PBEsol predicts that Ba₂SnGe in Amm2 has a bulk elastic modulus of 32 GPa.
LDA predicts that Ga4SnAs2Se in I-42m has a calculated bandgap energy of 0.15 eV.
HSE06 gives V₆NbMo in Amm2 a DOS near EF (about ±0.2 eV) of 1.087 states/eV per atom.
PET-OMat-S (machine-learned potential) gives Ru₂PtGa₄ in I4/mmm a bulk elastic modulus of 149 GPa.
r²SCAN gives CaPt₃P in P4mm an enthalpy of formation of -0.97 eV atom⁻¹.
HSE06 predicts that CsIn₂ClBr₂ in I4/mmm has an enthalpy of formation of -1.18 eV atom⁻¹.
PBEsol gives Mo₄Cu in I4/m a ρλ product along [001] of 7.197 10⁻¹⁶ Ω m², a ν (Hill average) of 0.374, a longitudinal wave speed cL in a polycrystal of 5.774 km/s, a transverse wave speed cT in a polycrystalline solid of 2.589 km/s and a ΘD (elastic) of 354.9 K.
PBEsol predicts that Au3Ag4 in Immm (+2.4% uniaxial strain along [010]) (remark: without LO-TO splitting) has an ω_max(Γ) of 158 cm⁻¹.
PBEsol gives FrRuCl₄F₂ in P1̄ (remark: not the ground state) a calculated bandgap energy of 0.21 eV.
LDA gives As4Se3 in Pnma an enthalpy of formation of 0.01 eV atom⁻¹.
SOGGA predicts that RuPd₂NiGe₂ in P4̄m2 (uniaxially strained by +1% along [001]) has a volume per atom of 14.0 A^3/atom.
OFR2 predicts that BaSr₂Zn in P4/mmm has a calculated bandgap energy of 0.00 eV.